Within HSE06, a Mo substitutional on In in c-indium oxide (charge +1, spin 1, on the In site with 6 O at a mean 2.19 Å, about C2 symmetry, nucleus: In with 6 O at 2.17 to 2.27 Å, 3.38 Å from the atom with the most spin, mean of 2 alike) (remark: the isotropic part lacks core polarization) is found to have an isotropic ¹¹⁵In hyperfine coupling a of 104 MHz and an axial ¹¹⁵In hyperfine coupling b (A∥ = a + 2b) of 1.55 MHz. Within DD-PBE0 on HSE06 geometries, an Os substitutional on Ga in IGZO (P2/m, #10) (Ga and Zn ordered in rows, charge 0, spin 3/2, about Cs symmetry, nucleus: In with 6 O at 2.14 to 2.24 Å, 3.63 Å from the atom with the most spin, mean of 2 alike) (remark: rough, as it's sensitive to the k-mesh; the isotropic part lacks core polarization) is found to have an isotropic ¹¹⁵In hyperfine coupling a of 15.4 MHz and an axial ¹¹⁵In hyperfine coupling b (A∥ = a + 2b) of 0.98 MHz. A defect pair of a Zr substitutional on Hf and an In substitutional on Hf in baddeleyite-type hafnium oxide (charge 0, spin 1/2, about C1 symmetry, nucleus: In with 7 O at 2.09 to 2.49 Å, part of the defect, 2.49 Å from the atom with the most spin) was studied in HSE06 (remark: the isotropic part lacks core polarization), where its isotropic ¹¹⁵In hyperfine coupling a equals -128 MHz and its axial ¹¹⁵In hyperfine coupling b (A∥ = a + 2b) equals 2.77 MHz. A defect pair of a vacancy on the Ga sublattice and an In substitutional on Ga in β-gallium oxide (C2/m, #12) (charge -1, spin 1, on the Ga site with 4 O at a mean 1.84 Å and the Ga site with 6 O at a mean 2.00 Å, about Cs symmetry, nucleus: In with 6 O at 2.08 to 2.23 Å, part of the defect, 3.51 Å from the atom with the most spin) was studied in DD-PBE0 on HSE06 geometries (remark: the isotropic part lacks core polarization), where its isotropic ¹¹⁵In hyperfine coupling a equals -0.18 MHz and its axial ¹¹⁵In hyperfine coupling b (A∥ = a + 2b) equals 0.17 MHz. Within PBEsol on HSE06 geometries, a defect pair of a vacancy on the P sublattice and a N substitutional on P in zinc blende indium phosphide (charge 0, spin 1/2, about C1 symmetry, nucleus: In with 4 P at 2.56 to 2.57 Å, 4.27 Å from the atom with the most spin) (remark: this charge is never the stable one; the isotropic part lacks core polarization) is found to have an isotropic ¹¹⁵In hyperfine coupling a of 107 MHz and an axial ¹¹⁵In hyperfine coupling b (A∥ = a + 2b) of 4.35 MHz. A defect pair of N on a lattice site and In on a lattice site in diamond-cubic germanium (at the measured lattice, charge -1, spin 1/2, about C3v symmetry, nucleus: In with 1 N at 2.32 Å and 3 Ge at 2.60 Å, part of the defect, 3.46 Å from the atom with the most spin) was studied in r²SCAN on HSE06 geometries (remark: the cell is far too small for this state; sensitive to the k-mesh; rough, as it's sensitive to the k-mesh; the isotropic part lacks core polarization; in a test radical the isotropic part was over 25% off the all-electron value), where its isotropic ¹¹⁵In hyperfine coupling a equals -19.6 MHz and its axial ¹¹⁵In hyperfine coupling b (A∥ = a + 2b) equals 7.24 MHz. In on Sn's site next to In on Sn's site in rutile SnO2 (P42/mnm) (charge +1, spin 3/2, about C1 symmetry, nucleus: In with 6 O at 2.06 to 2.29 Å, part of the defect, 2.22 Å from the atom with the most spin) was studied in HSE06 (remark: a lower, rearranged state exists; a state with opposed spins is lower; the ground state is unsure; the isotropic part lacks core polarization), where its isotropic ¹¹⁵In hyperfine coupling a equals -39.7 MHz and its axial ¹¹⁵In hyperfine coupling b (A∥ = a + 2b) equals -0.62 MHz. In on Ga's site next to a vacancy of Ga in wurtzite GaN (P63mc) (charge 0, spin 3/2, about Cs symmetry, nucleus: In with 4 N at 2.06 to 2.15 Å, part of the defect, 3.22 Å from the atom with the most spin) was studied in DD-PBE0 on HSE06 geometries (remark: the isotropic part lacks core polarization), where its isotropic ¹¹⁵In hyperfine coupling a equals -26.3 MHz and its axial ¹¹⁵In hyperfine coupling b (A∥ = a + 2b) equals 0.91 MHz.